{"formula": "monoclinic gallium(III) oxide", "case": "V_Ga-Hf_Ga, 4-fold O-coordinated Ga site (mean distance 1.84 Å) and 4-fold O-coordinated Ga site (mean distance 1.84 Å), total magnetic moment 1 μB for q = -1 and 0 μB for q = -2, metastable configuration for q = -1", "xc": "HSE06 + one-dimensional multiphonon theory", "remark": "it has rearranged away from the named sites; one charge is never the lowest (negative U); the carrier changes its orbital on the way; the host also self-traps holes; from an extrapolated curve; near or past the s-wave limit, so it only shows fast capture; such values missed their lab check badly, and real capture can be far faster", "direct multiphonon capture cross-section at 300 K (hole capture at charge -2) [cm²]": 1.1e-13, "direct multiphonon capture cross-section at 150 K (hole capture at charge -2) [cm²]": 1.9e-13, "direct multiphonon capture cross-section at 450 K (hole capture at charge -2) [cm²]": 7.4e-14, "direct multiphonon capture coefficient at 300 K (hole capture at charge -2) [cm³/s]": 6.4e-07, "activation energy of the capture cross-section near 300 K (hole capture at charge -2) [eV]": -0.02}
{"formula": "zincite (zinc(II) oxide)", "case": "V_Zn-Ga_Zn, spin-polarized, total moment 2 μB at charge state +1 and 1 μB at charge state 0", "xc": "HISS + one-dimensional multiphonon theory with HSE06 coupling", "remark": "from an extrapolated curve; other routes probably dominate; such values missed their lab check badly, and real capture can be far faster", "direct multiphonon capture cross-section at 300 K (electron capture at charge +1) [cm²]": 3.4e-20}
{"formula": "monoclinic zirconium dioxide", "case": "C_i defect, μ_tot(q = -1) = 1 μB, μ_tot(q = -2) = 0 μB, q = -2 in a metastable atomic configuration", "xc": "r²SCAN + one-dimensional multiphonon theory with HSE06 coupling", "remark": "one charge is never the lowest (negative U); such values missed their lab check badly, and real capture can be far faster", "direct multiphonon capture cross-section at 300 K (electron capture at charge -1) [cm²]": 3.3e-17}
{"formula": "rutile titania", "sg": "P4_2/mnm, tetragonal", "case": "Co_Ti defect, spin-polarized, total moment 2 μB at charge state +1 and 1 μB at charge state 0", "xc": "HISS + one-dimensional multiphonon theory with HSE06 coupling", "remark": "one charge is never the lowest (negative U); the same atoms are lower as another defect; a lower electronic state was found; a real capture probably passes through an excited state; depends on the cell's size; the host also self-traps holes; from an extrapolated curve; such values missed their lab check badly, and real capture can be far faster", "direct multiphonon capture cross-section at 300 K (hole capture at charge 0) [cm²]": 4.8e-15}